| formula | symmetry | system | theory | remark | result |
|---|---|---|---|---|---|
| (Mg, Nb) co-doped SrTiO3 perovskite (1 Mg and 2 Nb on Ti sites per 4 f.u.) | - | lowest arrangement found, stress-free, space group P1, pseudocubic axes a ≤ b ≤ c, single domain at 0 K and fixed strain | PBEsol | the same calculation in r2SCAN+rVV10 missed its lab check; a very soft mode makes the permittivity uncertain along one axis; functionals disagree on how polar it is; the cell is polar, so this may be a frozen ferroelectric's response; omits the quantum motion that keeps real SrTiO3 non-polar | lowest principal static permittivity 58.4; middle principal static permittivity 79.1; highest principal static permittivity 477 |
| layered hexagonal (held flat) GaN with Sc on 50% of the cation sites | - | clamped to the wurtzite phase's (0001) plane at -1% biaxial strain, one quasi-random Ga24Sc24N48 cell | r2SCAN+rVV10 | not checked against measurements | energy relative to the wurtzite film 228.1 meV per formula unit |
| amorphous phase of In-Ga-Zn-O with 10:1:1 cation stoichiometry | - | O atom (neighbours Zn at 1.97 Å (which has 4 O), In at 2.09 Å (5 O), In at 2.20 Å (6 O), In at 2.20 Å (6 O)), defect-free, quenched sample 2, 1 eV broadening, energy scale calibrated to ZnO's measured peak | r2SCAN with a full core hole | not checked against measurements; a learned potential made the glass | peak cross-section of the O K-edge absorption (1st of 2 peaks) 1.23 Mb; peak cross-section of the O K-edge absorption (2nd of 2 peaks) 0.78 Mb |
| low-density a-InGaZnO4 model with ρ = 4.75 g·cm⁻³ | - | In atom (neighbours O at 2.06, 2.09, 2.18, 2.20 and 2.23 Å; nearest metal Zn at 2.95 Å; 6.76 Å from the defect) at an O vacancy holding one H (charge 0; as H on metal; the missing O was bonded to 1 In, 1 Ga and 1 Zn; nearest metals In at 1.7 Å, Zn at 2.2 Å, Zn at 3.2 Å, In at 3.4 Å and Ga at 3.4 Å) | LAK on r2SCAN geometries | a learned potential made the glass; this form is never the stable one in HSE06 | net s spin on the atom (in its PAW sphere) 0.001 electrons; net p spin on the atom (in its PAW sphere) 0.000 electrons; net d spin on the atom (in its PAW sphere) 0.000 electrons |
| silicon atom replacing tin in a free-standing 1T-SnSe2 monolayer | - | - | HSE06 | not checked against measurements | formation energy when neutral (from diamond-structure Si and α-Sn) 0.35 eV |
| Pt on Ti's site in amorphous Ti42C17N41 | - | mean over sites | r2SCAN | not checked against measurements; a learned potential made the glass | substitution energy (against bulk Pt and bulk Ti) 4.19 eV |
| the reaction Rh(CH2CHCH2)3* → Rh(CH2CHCH2)2(CH2CHCH)* + H* on Rh(111) precovered with 12.7 H per nm² | - | 1.57 nm² cell | harmonic transition-state theory on RPBE//rev-vdW-DF2 | any barrier to entering the layer is left out; may be too fast, as any rise to the separated fragments isn't counted | log10 of the reaction probability per collision from the gas (300 °C, if the layer doesn't block it) -13.5 |
| wurtzite Al0.67Sc0.33N with Ca on 4.17% of the cation sites and O on 4.17% of the anion sites | - | stress-free, one quasi-random Al30Sc16Ca2N46O2 cell | r2SCAN+rVV10 | this method missed its lab check | electromechanical coupling kt² 26.5 % |
| amorphous ternary oxide containing indium and zinc in a mole ratio of 1 to 5 | - | O atom (of a hydroxyl; neighbours Zn at 2.00 Å (which has 4 O), Zn at 2.07 Å (4 O), In at 2.22 Å (5 O); H at 0.983 Å; 0.98 Å from the defect) at an O vacancy holding two H (charge +2; as one H on metal and a hydroxyl; the missing O was bonded to 1 In and 3 Zn; nearest metals Zn at 1.9 Å, Zn at 2.2 Å, In at 2.3 Å, Zn at 2.8 Å and Zn at 3.1 Å) | r2SCAN | such values missed their lab check; a learned potential made the glass | quadrupole coupling C_Q of ¹⁷O -4.68 MHz; field-gradient asymmetry η 0.46 |
| reaction Ru(dmpd)2* → Ru(CH3C(CH)CHC(CH2)CH3)(dmpd)* + H* on Ru(10-15) | - | dmpd: 2,4-dimethylpentadienyl | harmonic transition-state theory on r2SCAN+rVV10//rev-vdW-DF2 | the same calculation in rev-vdW-DF2 missed its lab check on barriers | log10 of the forward rate constant in s⁻¹ (200 °C) 13.0; log10 of the forward rate constant in s⁻¹ (300 °C) 13.1; log10 of the forward rate constant in s⁻¹ (400 °C) 13.1; log10 of the backward rate constant in s⁻¹ (300 °C, per site at unit coverages) -2.7; log10 of the reaction probability per collision from the gas (300 °C) 0.0 |
| PdHg | P2_13 | r2SCAN structure | HSE06 + Boltzmann transport with a constant mean free path | the same calculation in r2SCAN missed its lab check | apparent carrier density from the size of the mean Hall coefficient at 295 K 6.33 ×10²² cm⁻³; Hall mobility at 295 K per nm of mean free path 0.753 cm²/(V s) |
| a-Si3N4 surface bearing 4.3 NH2 groups and 4.3 NH groups per nm² | - | reaction N-H* + Ru(EtCp)(dmpd) → N-Ru(dmpd)* + EtCpH (Ru(EtCp)(dmpd) = (2,4-dimethylpentadienyl)(ethylcyclopentadienyl)ruthenium) at a full inhibitor layer of butanal (bound by butanal → C4H8O*; 0.9 per nm²), 1.16 nm² cell, gas at 10 Pa | transition-state theory on HSE06-D3(BJ)//r2SCAN+rVV10 | not checked against measurements; crowded by its periodic images; its edge-sharing tetrahedra may be unusually reactive; one patch of a glass that a learned potential made; the product can fall back, so it assumes a further step that takes 1 s; the slab has a lower form; with estimated vibrations | log10 of the net rate per site in s⁻¹, ignoring competing reactions (150 °C) -21.6; log10 of the net rate per site in s⁻¹, ignoring competing reactions (250 °C) -17.9; log10 of the net rate per site in s⁻¹, ignoring competing reactions (350 °C) -15.0 |
| α-quartz SiO2(0001) with 9.7 geminal silanols per nm² | - | band of the bend of OH bonded to Si (mixed with the antisymmetric Si-O stretch of OH bonded to Si; motion of the slab's own bonds; the lower in wavenumber of 2 such; 5 modes per cell), 1.4 nm² cell | rev-vdW-DF2 | not checked against measurements | infrared intensity (per cell, field normal to the surface) 180 km/mol |
| gaseous NHMe | - | name: methylaminyl radical | ωB97M-V//ωB97X-D3(BJ) | not checked against measurements | adiabatic ionization energy (the cation is rearranged) 5.94 eV; vertical electron affinity 0.25 eV; anion vertical detachment energy 0.43 eV |
| Y-substituted wurtzite Al0.75Sc0.25N (8.33% cation-site substitution) | - | (0001) film at -2% biaxial strain, one quasi-random Al32Sc12Y4N48 cell | r2SCAN | the same calculation in r2SCAN+rVV10 missed its lab check | optical permittivity perpendicular to c 5.01; optical permittivity along c 5.17 |
| reaction TiFCl(g) + e⁻ → TiCl(g) + F⁻(g) | - | - | B2GP-PLYP-D3(BJ)//ωB97X-D3(BJ) | not checked against measurements | thermochemical threshold energy at 0 K 3.07 eV |
| diamond cubic Si | - | Se at a substitutional site, charge +1, spin 1/2, about Td symmetry, nucleus: Se with 4 Si at 2.51 to 2.54 Å, part of the defect, 2.51 Å from the atom with the most spin | PBEsol on HSE06 geometries | the isotropic part lacks core polarization; in a test radical the isotropic part was over 25% off the all-electron value | isotropic ⁷⁷Se hyperfine coupling a 1418 MHz; axial ⁷⁷Se hyperfine coupling b (A∥ = a + 2b) 0.00 MHz |
| Ta2Se | P4/nmm | r2SCAN structure | PBEsol + Boltzmann transport with a constant mean free path | not checked against measurements; without dispersion, so weakly bound layers or chains may lie too far apart | transverse orbital magnetoresistance Δρ/ρ (averaged over three axes, with field times mean free path at 100 T nm) 2.3 %; transverse orbital magnetoresistance Δρ/ρ (averaged over three axes, with field times mean free path at 1000 T nm) 69 %; longitudinal orbital magnetoresistance Δρ/ρ (averaged over three axes, with field times mean free path at 100 T nm) 0.68 %; longitudinal orbital magnetoresistance Δρ/ρ (averaged over three axes, with field times mean free path at 1000 T nm) 15 % |
| monoclinic ZrO2(-111), hydroxylated (4.5 bridging OH per nm²) | - | reaction O-H* + MoO2Cl2 → O-MoO2Cl* + HCl, 1.33 nm² cell, gas at 10 Pa | transition-state theory on ωB97M-V//r2SCAN+rVV10 | r2SCAN+rVV10 missed its lab check on sticking probabilities; a higher saddle may lie on the way; includes a rearrangement of the surface; the saddle covers only part of the step | Arrhenius activation energy of the reaction from the adsorbed state (250 °C) 0.54 eV; log10 of the rate constant of the reaction from the adsorbed state in s⁻¹ (250 °C) 7.1 |
| a free-standing (110) film of 3 cation layers cut from polar orthorhombic (Pca21) Hf0.5Zr0.5O2 | - | polar axis c, Hf and Zr in alternate planes, bare | r2SCAN on r2SCAN+rVV10 geometries | not checked against measurements; it may have no barrier to the lower form; only metastable | surface energy (mean of both faces) 1.94 J/m2; energy relative to the bulk monoclinic (P21/c) phase 1538.0 meV per cation; magnitude of the difference between its faces' vacuum levels 0.04 eV |
| thermal ALD, film: IrAl, starting surface: IrAl(110), mixed Al/Ir termination, pulse sequence: IrF6, AlCl3, H2 | - | doses: 10 Pa for 2 s then 100 Pa for 10 s then 100 Pa for 10 s, with 5 s purges | a mean-field microkinetic model on rev-vdW-DF2 (worse than guessing on published processes) | this model missed its lab check; saturation is unsure, as dense layers rebuild the surface; no growth of IrAl, with solid AlF3 favoured; that may be false, as this functional puts deposition too far uphill; not yet steady | net Al growth per cycle (100 °C) -0.0063 atoms/nm²; net Ir growth per cycle (100 °C) 0.00 atoms/nm²; net Al growth per cycle (200 °C) 0.00 atoms/nm²; net Ir growth per cycle (200 °C) 0.041 atoms/nm² |
| gaseous AlOF2 | - | name: difluorooxoaluminium | ωB97M-V without VV10//ωB97X-D3(BJ) | - | dipole moment 0.17 D |
| SiF2N(CH3)2 adsorbed on Mo/Si-terminated tetragonal MoSi2(110) | - | - | rev-vdW-DF2 | - | net Bader charge on the adsorbate -0.50 e; work function change on adsorption (one adsorbate per 1.25 nm²) -0.05 eV; highest harmonic wavenumber of the adsorbate 3018 cm-1 |
| gaseous W(CO)4(CNMe) | - | name: tetracarbonyl(methyl isocyanide)tungsten | ωB97M-V//ωB97X-D3(BJ) | - | C 2p share of the extra electron's orbital in the relaxed anion 48 %; W 5d share of the extra electron's orbital in the relaxed anion 20 %; O 2p share of the extra electron's orbital in the relaxed anion 12 %; N 2p share of the extra electron's orbital in the relaxed anion 5 %; share of the extra electron's orbital in the relaxed anion that lies outside the free atoms' occupied shells 6 %; root-mean-square radius of the extra electron's orbital in the relaxed anion 2.3 Å |
| (110) face of zinc-blende ZnS covered with one H2S per outermost zinc atom, with one in three molecules dissociated into SH and H | - | band of the S-H stretch of SH2 bonded to Zn (the 2nd highest in wavenumber of 6 such; 3 modes per cell), 1.2 nm² cell | PBEsol | not checked against measurements; rough, from few k-points | infrared intensity (per cell, summed over both in-plane directions) 2600 km/mol |
| reactant complex of the gas-phase protolysis Rh(acac)(cod) + N2H4 → Rh(NH2NH)(cod) + Hacac | - | singlet; Hacac: acetylacetone (enol), acac: acetylacetonate, cod: 1,5-cyclooctadiene | ωB97X-D3(BJ) | - | H-O distance (bond that the reaction forms) 2.33 Å; H-O Mayer bond order (bond that the reaction forms) 0.00 |
| interstitial H in a stack of amorphous Al2O3 between Mo(110) electrodes with 6.2 more O per nm² | - | 1.1 Å from the electrode's outer plane at interface 1, 8.9×10¹³ per cm² | HSE06 | one site in one model | number of Bader electrons that the electrode gains from the defect -0.43; Bader charge of the H atom -0.48 e |
| BCl3 + SiH4 → BHCl2 + SiH3Cl ligand-exchange transition state in the gas phase | - | singlet path | ωB97X-D3(BJ) | - | Si-Cl distance (forming bond) 2.40 Å; Si-Cl Mayer bond order (forming bond) 0.54 |
| Si(OH)3–GeH3 molecule in water | - | before any attack on the bond shown by the dash | ωB97M-V/SMD//B3LYP-D4 | - | Si-Ge Wiberg bond order (bond to the leaving group) 0.88; intrinsic atomic orbital charge on the central Si 1.61 e; intrinsic atomic orbital charge on the leaving Ge 0.12 e; HOMO energy -9.786 eV; LUMO energy (may be a diffuse state) 0.733 eV |
| TiB2 | P6/mmm | one O atom captured by the Ti monovacancy | r2SCAN+rVV10 on rescaled r2SCAN geometries | not checked against measurements | log10 of the vacancies per host atom needed to trap half of the O (100 °C) -28.5; log10 of the vacancies per host atom needed to trap half of the O (400 °C) -16.3; log10 of the vacancies per host atom needed to trap half of the O (800 °C) -10.7 |
| diamond-cubic Ge | Fd-3m | Cd at a substitutional site, charge -2, no free-carrier scattering, 1e20 defects/cm³ | r2SCAN + T-matrix and Boltzmann transport | this method missed its lab check on dopants that give free carriers | mean phonon-defect scattering rate (0.5 THz) 0.055 ns⁻¹; mean phonon-defect scattering rate (1 THz) 1.2 ns⁻¹; mean phonon-defect scattering rate (1.5 THz) 43 ns⁻¹; mean phonon-defect scattering rate (2 THz) 110 ns⁻¹; mean phonon-defect scattering rate (3 THz) 62 ns⁻¹; mean phonon-defect scattering rate (4 THz) 9.8 ns⁻¹ |
| N-doped 4H-SiC (P6₃mc, 3.0×10²¹ cm⁻³, 6.25% of Si sites substituted) | - | periodic array of neutral dopants, site beside 4 C (quasi-cubic), at the undoped r2SCAN lattice, site symmetry m, no spin-orbit coupling | LAK on r2SCAN geometries | not checked against measurements; another form is close in energy, and other methods may prefer it; the valence band edge is ill-defined | shift on doping of the lowest level into which the valence band edge splits (minority spin) -0.328 eV; spectral weight of the lowest level into which the valence band edge splits (minority spin) 15 %; shift on doping of the second-lowest level into which the valence band edge splits (minority spin) -0.147 eV; spectral weight of the second-lowest level into which the valence band edge splits (minority spin) 8 %; shift on doping of the third-lowest level into which the valence band edge splits (minority spin) 0.006 eV; spectral weight of the third-lowest level into which the valence band edge splits (minority spin) 46 % |